Crystal; Symmetry; System; Functional; Remark; Result
wurtzite GaN; -; B–vacancy defect pair (BGa–VGa); HSE; B_Ga–v_Ga can rearrange into a lower defect; "association energy for Fermi energy at mid-gap (isolated defects minus complex) 0.49 eV; association energy for Fermi energy at the conduction band edge (isolated defects minus complex) 0.40 eV; association energy for neutral pair from neutral constituents (isolated defects minus complex) 0.46 eV"
beta-Si3N4; -; O–vacancy defect pair (ON–VN); r²SCAN; "O_N–v_N(-2) has rearranged away from the named sites; the host may rearrange around O_N(-1)"; association energy for (O_N-V_N)[2−] from O_N[1−] + V_N[1−] (isolated defects minus complex) 1.13 eV
α-quartz SiO2; -; B–N defect pair (BSi–NO); HSE; "B_Si–N_O(+3) may not be converged; the host may rearrange around B_Si–N_O(+3)"; association energy for (B_Si-N_O)[3+] from B_Si[1+] + N_O[1+] + h⁺ (isolated defects minus complex) 2.90 eV
w-AlN; -; Sc–H defect pair (Sc_Al–H_i); HSE; -; "association energy for (Sc_Al-H_i)[1+] from Sc_Al[0] + H_i[1+] (isolated defects minus complex) 0.47 eV; association energy for (Sc_Al-H_i)[1−] from Sc_Al[0] + H_i[1−] (isolated defects minus complex) 0.52 eV"
monoclinic HfO2; P21/c; S–Si defect pair (SO–SiHf); HSE; "some electrons of S_O–Si_Hf(-2) may be the host's own; some electrons of Si_Hf(-2) may be the host's own; a level of S_O–Si_Hf may be missing"; association energy for (S_O-Si_Hf)[2−] from S_O[0] + Si_Hf[2−] (isolated defects minus complex) 1.05 eV
4H-SiC; P63mc; S on C's site next to S on C's site; HSE; S_C–S_C(+4) may not be converged; "association energy for Fermi energy at the valence band edge (isolated defects minus complex) -1.84 eV; association energy for Fermi energy at mid-gap (isolated defects minus complex) -1.84 eV"
c-In2O3; -; Ga–Zn defect pair (GaIn–ZnIn); HSE; "the host may rearrange around Ga_In–Zn_In(+1); the host may rearrange around Zn_In(+1)"; association energy for Fermi level at the host's own trapped hole's level (isolated defects minus complex) -0.02 eV
monoclinic ZrO2; P21/c; Si–Ti defect pair (SiZr–TiZr); PBE0; some electrons of Si_Zr–Ti_Zr(-2) may be the host's own; association energy for (Si_Zr-Ti_Zr)[2−] from Si_Zr[1−] + Ti_Zr[1−] (isolated defects minus complex) 0.17 eV
alpha-quartz GeO2; P3121; Al on Ge's site next to N on O's site; r²SCAN; "Al_Ge–N_O(+2) has rearranged away from the named sites; the host may rearrange around Al_Ge–N_O(+2); the host may rearrange around N_O(+2)"; association energy for (Al_Ge-N_O)[2+] from Al_Ge[0] + N_O[2+] (isolated defects minus complex) 1.79 eV
monoclinic Ga2O3; -; C–Mg defect pair (CO–MgGa); PBE0; the host may rearrange around C_O–Mg_Ga(+3); association energy for (C_O-Mg_Ga)[3+] from C_O[4+] + Mg_Ga[1−] (isolated defects minus complex) 1.04 eV
cubic Sc2O3; Ia-3; F on O's site next to F on O's site; HSE; -; "association energy for (F_O-F_O)[2+] from F_O[1+] + F_O[1+] (isolated defects minus complex) -0.24 eV; association energy for (F_O-F_O)[0] from F_O[0] + F_O[0] (isolated defects minus complex) 0.30 eV; association energy for (F_O-F_O)[1−] from F_O[1−] + F_O[0] (isolated defects minus complex) 0.29 eV; association energy for (F_O-F_O)[2−] from F_O[1−] + F_O[1−] (isolated defects minus complex) 0.02 eV"
hexagonal La2O3; -; Hf–Si defect pair (HfLa–SiLa); r²SCAN; the host may rearrange around Hf_La–Si_La(0); association energy for (Hf_La-Si_La)[0] from Hf_La[1+] + Si_La[1−] (isolated defects minus complex) 0.90 eV